Computed values

At the HSE06 ΔSCF on r2SCAN geometries level, S_Si–Sn_Si in diamond cubic silicon (charge +2, atom: Sn with 3 Si at 2.53 Å and 1 S at 2.69 Å, part of the defect) (remark: such values missed their lab check, which had only other elements; one k-point can split like atoms by about 0.3 eV) shows a Sn 3d core-level shift with respect to Sn_Si in the 0 charge state of 1.44 eV.
According to r2SCAN ΔSCF, N_O–Sn_In in InGaZnO4 (IGZO) (space group P2/m) (Ga and Zn ordered in rows, charge 0, on the O site with 1 Ga at 1.94 Å and 3 In at 2.21 to 2.23 Å and the In site with 6 O at 2.17 to 2.23 Å, atom: Sn with 1 N at 2.09 Å and 5 O at 2.11 to 2.17 Å, part of the defect) (remark: such values missed their lab check, which had only other elements) has a Sn 3d core-level shift with respect to Sn_Ga in the +1 charge state of -0.97 eV, an initial-state term of ΔE_B(Sn 3d) (reference: Sn on the Ga site, defect charge +1) of -0.86 eV and a final-state relaxation contribution to the Sn 3d BE shift (reference: Sn on the Ga sublattice at charge +1) of -0.11 eV.
According to HSE06 ΔSCF on r2SCAN geometries, F on O's site in α-SnO (space group P4/nmm) (charge +1, atom: Sn with 3 O at 2.14 to 2.23 Å and 1 F at 2.37 Å, 2.4 Å from the defect) (remark: such values missed their lab check, which had only other elements) has an E_B(Sn 3d) − E_B(Sn 3d, perfect crystal) of 0.40 eV.
At the PBEsol ΔSCF on r2SCAN geometries level, Y_Sn in cassiterite (tin dioxide) (charge -1, atom: Sn with 6 O at 2.02 to 2.08 Å, 3.2 Å from the defect) (remark: such values missed their lab check, which had only other elements) shows an E_B(Sn 3d) − E_B(Sn 3d, perfect crystal) of -0.51 eV.